compound, symmetry, system, theory, remark, result
S1 Se3 W2, -, "2D form, in-plane strain: +4.8%, biaxial", HSE06@PBE, doubtful, ionization energy 5.17 eV
CaFe4Sb12, Im-3, -, DFT-PBE, -, electronic density of states near the Fermi level (within about 0.4 eV) 0.523 states/eV per atom; DOS spin polarization near E_F -55.25 %; highest spin magnetic moment among all atomic sites 0.516 Bohr magnetons
S1 Se1 Ta1, -, "2D form, in the MoSSe lattice", MS2, doubtful, work function Φ 5.45 eV
Co2 Ir1 Pt1, "C2/m, no. 12", -, PET-OMat-S (machine-learned potential), -, Hill-averaged shear modulus G_H 115.9 GPa; modulus of elasticity (Hill average) 287.1 GPa; Voigt-Reuss-Hill Poisson ratio ν_VRH 0.239; polycrystalline longitudinal sound velocity 4.628 km/s; polycrystalline transverse sound velocity 2.712 km/s; elastic-constant Debye temperature T_D 377.7 K
O6 Sn1 Sr2 Ti1, "P4/mmm, no. 123", -, DFT (LDA), doubtful, electron effective mass 1.65 m0
Al1 N4 Sc3, "I4/mmm, no. 139", (001)-plane biaxial strain: +1%, DFT-PBEsol, -, lattice parameter a 4.454 Å; unit cell dimension c 8.655 Å; crystal density 4.213 g/cm³; mean NN distance 2.138 Å; shortest N–neighbor distance in the first coordination shell 2.074 Å; distance from nitrogen to the furthest atom in its first coordination sphere 2.254 Å
In2Fe3AlO9, Cmcm, -, DFT-r2SCAN, -, magnetization M 0.00 μ_B/atom
Hf1 Se2 Sn1 Te2, "C2, no. 5", uniaxially strained by -1.5% along [100], DFT-HSE06, -, theoretical minimum direct band gap 1.025 eV